{"compound": "CuHg2NiO4", "space_group": "P2/c", "method": "DFT-r2SCAN", "mean atomic volume [Å^3/atom]": 12.9}
{"compound": "NaBaAlTeO₆", "space_group": "F4̄3m, no. 216", "system": "(100) facet", "method": "DFT-r2SCAN", "remark": "may be polar", "specific surface energy [J/m^2]": 1.19}
{"compound": "Y₂TiN₂", "space_group": "P4/nmm, no. 129", "method": "DFT-r2SCAN", "net magnetization [μ_B/atom]": 0.00}
{"compound": "NbF", "space_group": "C2/m, no. 12", "method": "DFT-r2SCAN", "mean atomic volume [Å^3/atom]": 17.0}
{"compound": "SiB₂O₅", "space_group": "Ama2, no. 40", "method": "DFT-r2SCAN", "ρ [g/cc]": 1.84, "energy above the convex hull of competing phases [meV per atom]": 37, "cohesive energy of the solid [eV/atom]": 6.59}
{"compound": "SiB20P20", "space_group": "P1", "method": "DFT-r2SCAN", "net magnetization [μ_B/atom]": 0.00}
{"compound": "SrCuO", "space_group": "Cmcm, no. 63", "method": "DFT-r2SCAN", "net magnetization [μ_B/atom]": 0.00}
{"compound": "HfGe3", "space_group": "P-3m1", "method": "DFT-r2SCAN", "calculated E_gap [eV]": 0.00}